DFT results

Fe2Co3Ni3 (P-4m2), -1% biaxial strain in the (001) plane by PBE → net moment 1.50 μB/atom